Computed values

Boltzmann equation in r2SCAN+U predicts that CsMo3O8 [P-3m1] (temperature: 300) has a mean phonon Γ/ω at 300 K (r2SCAN+U BTE) of 17.17 %.

r2SCAN+rVV10 gives beta-NaFeO2-type zinc germanium nitride(210) surface a surface energy γ of 2.17 J/m².

r²SCAN gives orthorhombic FeKOS [#63] a total magnetic moment per atom of 0.00 μ_B/atom.

r2SCAN, without spin-orbit coupling, over all directions gives K4TeO5 [P-1] a CBM effective mass of 0.50 m_0.